Simulation summary

| Formula | System | Functional | Remark | Result |
|---|---|---|---|---|
| 0°-aligned SnSe2-on-HfSe2 heterobilayer with AbC-BcA stacking order | stacking written from the bottom layer up, anion sites capitalized, lattice mismatch fully accommodated by strain | HSE06-D3(BJ) on r2SCAN+rVV10 geometries | not checked against measurements | potential step ΔV (upper minus lower vacuum) -69.0 mV |
| clean NiSi(010) slab (Miller indices referred to the Pnma cell with b shortest) | Ti atom (bonded to 4 Cl, and to Si of the surface) of intact adsorbed TiCl4, areal coverage of 0.89 per square nanometer | r2SCAN ΔSCF on r2SCAN+rVV10 geometries | not checked against measurements; the thin slab distorts; the surface is metastable, as it has a lower form; may be in another magnetic state; at best metastable, as a reacted form is lower; less sure for a transition metal in a compound | Ti 2p3/2 binding energy shift relative to Ti bonded to 4 Cl in gas-phase TiCl4, with the work function of the adsorbate-free surface added -6.56 eV; initial-state Ti 2p3/2 binding energy shift (vs. Ti bound to 4 Cl in gaseous TiCl4, work function of the adsorbate-free surface added) -1.07 eV; relaxation contribution to the Ti 2p3/2 chemical shift relative to Ti bonded to 4 Cl in the free TiCl4 molecule, after addition of the adsorbate-free substrate's work function -5.49 eV |